Simulation summary

With DFT (PBEsol), we obtain for the (11-20) surface of ordered Sn0.2Ge0.8Se0.4Te0.6 in R3m, rhombohedral (4.1 Å thin film) an IP of 4.55 eV.